{"compound": "interstitial Cl near the interface of amorphous HfO2 on amorphous InGaZn4O7", "system": "3.2 Å into the amorphous InGaZn4O7 from interface 2, bonded to 3 Hf + 1 In + 1 Zn at charge +3, bonded to 2 Zn at charge -1", "method": "HSE06", "remark": "one site in one model; shallow levels aren't counted; includes a wider rearrangement of the stack; its depth differs with its charge", "thermodynamically stable charge state with EF at the valence band maximum of amorphous InGaZn₄O₇ [e]": 3, "q(EF = E_CBM), a-InGaZn₄O₇ [e]": -1}
{"compound": "near-interface C_O plus H in an a-Al₂O₃/a-InGaZn₄O₇ stack", "system": "0.3 Å into the a-Al₂O₃ from interface 1", "method": "r2SCAN", "remark": "one site in one model; shallow levels aren't counted; the passivant doesn't stay bonded at the defect; a nearby site is lower; a lower state of another sort isn't counted; includes a wider rearrangement of the stack", "thermodynamically stable charge state with EF at the valence band maximum of amorphous InGaZn₄O₇ [e]": 7, "q(EF = E_CBM), a-InGaZn₄O₇ [e]": 3}